DFT results

Task: estimate the LAK on r2SCAN geometries result for an In atom (neighbours O at 2.15, 2.23, 2.33, 2.34, 2.51 and 2.56 Å; H at 1.73 Å; nearest metal Zn at 3.29 Å; 1.73 Å from the defect) at an O vacancy with one H 2.8 Å away (charge -1; as H on metal; the missing O was bonded to 3 In; the metals nearest to the vacant site are In at 1.5 Å, In at 1.9 Å, In at 2.3 Å, In at 2.8 Å and In at 3.4 Å) in amorphous InZnO_x (In/Zn = 5/1) (remark: such values missed their lab check, which had only other elements; a learned potential made the glass; metals trap two of the electrons, and in HSE06 such forms are almost never as stable as charge +1).
Answer: quadrupole coupling C_Q of ¹¹⁵In -425 MHz and field-gradient asymmetry η 0.28

Task: estimate the r2SCAN+rVV10 result for the reaction O(surface) + 1/2 S2(g) → S(surface) + 1/2 O2(g) on initially bare α-quartz SiO2(0001), closed by siloxane bridges, after replacing 4.9 O per nm² by S (cell area 1.44 nm²) (remark: not checked against measurements).
Answer: mean reaction energy (from zero up to this coverage) 3.02 eV

Task: estimate the DFT (r2SCAN) result for the 11 O atoms (those within 4 Å of the defect) at an O vacancy (charge 0; the missing O was bonded to 3 In and 1 Ga; nearest metals Ga at 1.6 Å, In at 2.1 Å, In at 2.3 Å, In at 2.6 Å and In at 3.2 Å) in amorphous InGaO_x (In/Ga = 1/1) (remark: not checked against measurements; a learned potential made the glass).
Answer: mean initial-state O 1s binding-energy shift (relative to the same atoms without the defect) 0.04 eV

Task: estimate the r2SCAN+rVV10//rev-vdW-DF2 result for the reaction SiH3Cl* → SiH2Cl* + H* on Si-terminated tetragonal MoSi2(112) precovered with 6.5 Br per nm² (1.24 nm² cell) (remark: the same calculation in rev-vdW-DF2 missed its lab check on clean surfaces' barriers; the layer has a lower arrangement that the search missed; the barrier may be too high, as the path starts above the reactants' lowest state; the surface itself rearranges; the layer rearranges into a higher form than its reference, and a lower one may exist; it binds differently on the clean surface).
Answer: energy of the transition state less that on the clean surface, both relative to the gas 0.53 eV

Q: What does r2SCAN ΔSCF on r2SCAN+rVV10 geometries give for an N atom (in NH; bonded to H, and to O of the surface; donating an H bond to O) of reacted atomic N (turned into NH (with H from the slab, on O)) on hydroxyl-covered (0001) face of alpha-Al2O3 bearing 15.3 bridged OH groups per square nanometre (surface coverage 0.73 nm⁻²) (remark: not checked against measurements; other products may be lower; about the mean of a spin-split line)?
A: The initial-state part of the N 1s shift (relative to N bonded to 3 H in gaseous NH3) is 0.75 eV.

Task: estimate the RPA@PBEsol//r2SCAN+rVV10 result for the reaction 1/2 Cl2(g) → Cl(surface) on initially bare GaN(10-10), after adsorbing 12.2 Cl per nm² (0.99 nm² cell) (remark: not checked against measurements; a rebuilt layer, which a real surface needn't reach).
Answer: mean reaction energy (from zero up to this coverage) -1.30 eV

Q: What does r2SCAN+rVV10 give for EtOH adsorbed on amorphous Si3N4 with 4.3 F and 4.3 NH per nm² (intact molecule, surface coverage 0.86 nm^-2) (remark: one small patch, and a learned potential made the glass; the surface is metastable, as it has a lower form)?
A: The net Bader charge on the adsorbate is -0.03 e and the vacuum level shift on adsorption is -0.57 eV.

Task: estimate the DFT (r2SCAN) result for Mg migration by the vacancy mechanism in zinc-blende ZnS (F-43m) (path: the lowest for long-range travel, on Zn's site, paired with a vacancy of Zn, charge -2) (remark: a rival form or path lies close; not checked against measurements).
Answer: migration barrier at a hydrostatic volume change of -1.5% 1.295 eV, migration barrier at a hydrostatic volume change of +1.5% 1.339 eV, migration barrier at -2% biaxial strain in the (001) plane in the most favourable orientation 1.140 eV, migration barrier at +2% biaxial strain in the (001) plane in the most favourable orientation 1.235 eV, migration barrier at -1% strain under uniaxial stress along [110] in the most favourable orientation 1.255 eV and migration barrier at +1% strain under uniaxial stress along [110] in the most favourable orientation 1.303 eV

Q: What does r2SCAN ΔSCF on r2SCAN+rVV10 geometries give for an O atom (in O4Ru; bonded to Ru, and to 2 Ge of the surface) of reacted RuO4 (inserted into a surface bond) on chlorine-passivated Ge(100)-2×1 surface with a single Cl on every dimer atom (surface coverage 0.78 nm⁻²) (remark: not checked against measurements; other products may be lower)?
A: The core-level O 1s binding-energy shift (relative to O bonded to Ru in gaseous RuO4) is -2.26 eV, the initial-state part of the O 1s shift (relative to O bonded to Ru in gaseous RuO4) is -0.17 eV and the final-state (screening) part of the O 1s shift (relative to O bonded to Ru in gaseous RuO4) is -2.09 eV.

Task: estimate the HISS result for an O vacancy near the interface of amorphous SiO2 on one-layer MoS2 (molecular O2 reference state, Fermi level at E_v of the MoS2 monolayer, site bonded to 2 Si lying 5.5 Å into amorphous SiO2 from interface 2) (remark: one site in one model; not converged with the cell's size; not checked against measurements).
Answer: formation energy (charge +2) 7.03 eV

Q: What does r2SCAN ΔSCF on r2SCAN+rVV10 geometries give for an O atom (in C6H19N3OTa; bonded to H and Ta, and to Hf of the surface; donating an H bond to O) of the adsorbed product of the step O-Ta(NMe2)4* + H2O → O-Ta(NMe2)3(OH)* + HNMe2 (earlier: Ta(NMe2)5 binds at O-H and loses NMe2 as HNMe2) on hydroxylated m-HfO2(-111) with terminal and bridging OH coverages of 2.3 and 2.3 nm⁻² (surface coverage 0.76 nm⁻²) (remark: not checked against measurements; the product may have lower forms)?
A: The core-level O 1s binding-energy shift (relative to O bonded to 2 H in gaseous H2O) is -3.44 eV, the initial-state part of the O 1s shift (relative to O bonded to 2 H in gaseous H2O) is 0.30 eV and the final-state (screening) part of the O 1s shift (relative to O bonded to 2 H in gaseous H2O) is -3.74 eV.

Task: estimate the PBE0-D3(BJ) on r2SCAN+rVV10 geometries result for one N2 molecule in amorphous Na2Si2O5 (at one cell's bottleneck, in a ring of 2 Na, 3 Si and 5 O atoms, centred 1.27 Å from the nearest atom of the undisturbed glass, closest contact N to Na 2.46 Å) (remark: not checked against measurements; a learned potential made the glass; bonds of the glass change; a lower path may be missing).
Answer: barrier to permeation (highest point of the easiest path through the glass, relative to the free gas) 1.59 eV and barrier to diffusion (highest point of the easiest path through the glass, relative to the lowest site) 1.27 eV